* B2 TiRe (110) on trigonal SrMg2N2 (0001): r2SCAN+rVV10 shortest interfacial contact distance 1.86 Å, interfacial dipole energy 2.78 eV
* Fm-3m La(110) on Cmc21 BaMgF4(010): r2SCAN+rVV10 (remark: this method failed a lab check: work of separation) W_sep 0.76 J/m^2
* zircon-type YVO4 (110)/4H SiC (10-10) stack: r2SCAN+rVV10 with HSE06 band edges valence band offset of the film with respect to the substrate -2.71 eV, conduction band offset of the film with respect to the substrate -1.39 eV
* bilayer with WSTe on top of WS2: r2SCAN+rVV10 with HSE06 band edges conduction band offset of the top layer with respect to the bottom layer 0.777 eV
* tetragonal BaTiO3 (110) on trigonal Se (10-10): r2SCAN+rVV10 W_sep 0.33 J/m^2, shortest interfacial contact distance 2.60 Å, interfacial dipole energy 0.10 eV
* TaB2 on InP(110): r2SCAN with HSE06 band edges (remark: this method failed a lab check: a barrier's change between two contacts on one III–V crystal; this method failed a lab check: a barrier's change between two nitrides or other such compounds on Si or Ge) n-type Schottky barrier 0.39 eV, p-type Schottky barrier 0.95 eV
* R-3m LiCoO2(10-14) on P21/c Ca3WO6(001): r2SCAN+rVV10 with HSE06 band edges valence band offset of the film with respect to the substrate 1.04 eV, conduction band offset of the film with respect to the substrate 0.68 eV
* Zr3Ga2 deposited on AlP (110): r2SCAN with HSE06 band edges (remark: this method failed its lab check) n-type Schottky barrier 0.67 eV, p-type Schottky barrier 1.59 eV
* Pa-3 CuS2(100) on I41/amd Sn(110): r2SCAN+rVV10 W_sep 0.77 J/m^2, shortest interfacial contact distance 2.65 Å, interfacial contact potential 0.74 eV
* tetragonal YSi2 (101) on hexagonal BaAgSb (10-12): r2SCAN+rVV10 shortest interfacial contact distance 2.50 Å, interfacial dipole energy 0.30 eV
* Pb (111) in contact with Sc2Si2O7 (110): r2SCAN+rVV10 equilibrium interface separation deq 2.83 Å
* monoclinic TiS3 (10-1) on double perovskite Ca3WO6 (10-1): r2SCAN+rVV10 W_sep 0.74 J/m^2, shortest interfacial contact distance 1.80 Å, interfacial dipole energy 0.80 eV
* Y0.7Si0.3O1.41N0.16/GaN interface: r2SCAN meta-GGA (remark: a learned potential made the glass) gate dielectric density 4.340 g/cm3, high-frequency dielectric constant of the insulator 3.483
* monolayer PbI2 on Bi(01-12): r2SCAN+rVV10 unrelaxed interfacial cleavage energy 0.226 J/m^2, contact work function 4.170 eV, vacuum level change (sheet-covered minus bare surface) -0.097 eV
* cubic VH2 (111) on tetragonal TiAl3 (001): r2SCAN+rVV10 W_sep 2.98 J/m^2, shortest interfacial contact distance 1.84 Å, interfacial contact potential 0.17 eV
* L12 NbRh3 (110) on rhombohedral B6As (10-11): r2SCAN+rVV10 shortest interfacial contact distance 2.13 Å, interfacial dipole energy -1.23 eV